Computed values

NaSrRhF6 [P312] / PBEsol / volume: 15 A^3/atom
Fe2CoPt2Ni3 [Pmmm], -1.5% uniaxial strain along [100] / MACE-MPA-0 (machine-learned potential) / volume: 13 A^3/atom